Simulation summary

RbLiTaNbO6 [R3, #146], on the lattice of KLiTaNbO6 by PBEsol (remark: doubtful) => m_h* (harmonic average over directions) 1.849 m0
CuPt-ordered InGaP2 by PBE => m_h* (harmonic average over directions) 0.142 m0
WMo3S6Se2 [Cm], at 6 GPa by LDA => m_h* (harmonic average over directions) 0.581 m0
magnesium mercury zinc selenide (MgHgZn3Se5) [R3m, #160] by PBE => m_h* (harmonic average over directions) 0.188 m0
indium scandium aluminum oxide (In2ScAlO6) [Cm, #8], -3% uniaxial strain along [100], other dimensions held by LDA (remark: doubtful) => m_h* (harmonic average over directions) 2.862 m0
Al4P3As [I-42m, #121], +1% biaxial strain in the (001) plane, other dimensions held by rSCAN => m_h* (harmonic average over directions) 0.388 m0, strain energy 2.447 meV/atom, average in-plane stress (tensile positive) 1.894 GPa
hafnium tin oxide (HfSnO4) [Pmn2_1, #31], at 20 GPa by r²SCAN => m_h* (harmonic average over directions) 2.146 m0
Sb4S4BrI3 [Pm], +1% uniaxial strain along [001], other dimensions held by PBE+D3(BJ) => m_h* (harmonic average over directions) 1.110 m0, strain energy 0.239 meV/atom, uniaxial stress (tension positive) 0.300 GPa